Formula; Symmetry; System; Theory; Remark; Energy relative to its best terrace site [eV]
platinum (Pt); Fm-3m; atomic H_ads on the (111) face, H in an hcp site at the close-packed B-type step (triangular microfacet) of unreconstructed vicinal (332), coordinated to 1 step-edge Pt and 2 terrace Pt, terrace width 12.8 Å, one H per 8.3 Å of step; r2SCAN+rVV10 on rescaled PBEsol geometries; not checked against measurements; 0.15
elemental silver (Ag); Fm-3m; atomic Cl_ads on the (111) face, Cl in an hcp site at the close-packed B-type step (triangular microfacet) of unreconstructed vicinal (332), coordinated to 1 step-edge Ag and 2 terrace Ag, terrace width 13.2 Å, one Cl per 8.6 Å of step; RPBE on rescaled PBEsol geometries; not checked against measurements; -0.03
Cu; Fm-3m; adsorbed atomic H on the (100) surface, unreconstructed, with the step along [011], on the vicinal (9 -1 1) surface with terraces 11.4 Å wide, one H per 7.6 Å of step, with H at the step, bonded to 1 Cu of the step's edge and 2 Cu of the step's foot; DFT-PBEsol; not checked against measurements; 0.10
ruthenium metal (Ru); P63/mmc; atomic Cl_ads on the (0001) face, one Cl atom for each 8.1 Å of step, attached to 2 Ru on the edge of the square-microfaceted close-packed A step, on a non-reconstructed (01-19) vicinal face whose terraces average 10.5 Å across and are bounded alternately by A and B steps; r2SCAN+rVV10 on rescaled PBEsol geometries; not checked against measurements; -0.28